In2Te (Cmcm), (010) surface, ending in Te over In
functional: r2SCAN+rVV10
direction-averaged surface stress (tensile positive): 0.7 N/m

ordered Cd0.2Zn0.8O (#119), self-trapped electron polaron
functional: r2SCAN
remark: no self-trapped carrier was found
polaron stabilization energy: 0.00 eV

bixbyite indium oxide (#206), Si–vacancy defect pair (Si_In–V_In)
functional: PBE0
pair binding energy (Si_In⁺ + V_In³⁻ → (Si_In-V_In)²⁻, isolated defects minus complex): 1.73 eV

NdFe2Si2 (I4/mmm), (001) surface, ending in half a plane of Nd over Si
functional: r2SCAN
change in distance of the outermost Nd atoms from the slab midplane on relaxation: -0.19 Å